## tetragonal PdPtSi [P4/nmm], Ga on the Si site, 1 out of 8
HSE results
substitution energy: -0.20 eV

## hexagonal AlCuTi6 [P-6m2], neutral vacant Ti site (site 2 of 2), 24-atom supercell, referenced to the pure elements
GGA-PBEsol results
defect formation enthalpy ΔHf: 1.91 eV

## MgNi6As4 [P-6m2]
LAK results
mean density of states in a window of roughly ±0.4 eV centred on EF: 0.522 states/eV per atom

## Zr3TiN4 [I4/mmm], P substituting for N (next to 1 Ti and 5 Zr), 1 in 16
GGA-PBEsol results
substitution energy: 3.67 eV

## monoclinic Ga4CaO7 [C2/c]
DSH results
calculated largest spacing between adjacent energy levels near the Fermi level: 6.401 eV
calculated occupied-unoccupied gap: 6.401 eV

## Al2GeTe [I-42d], (110) surface, 14.8 Å film
HSE results
surface formation energy: 0.65 J/m^2

## tetragonal BiIn2AgTe2 [I-4m2]
r²SCAN results
c44: 19.74 GPa
νH: 0.333
longitudinal sound speed in the polycrystalline material: 3.074 km s⁻¹
polycrystalline shear wave velocity: 1.538 km s⁻¹
Debye temperature ΘD from the average sound velocity: 156.1 K

## tetragonal AlGa2Zr(100) [I-4m2], 7.7 Å thick layer
r²SCAN results
mean density of states in a window of roughly ±0.2 eV centred on EF: 0.495 states/eV per atom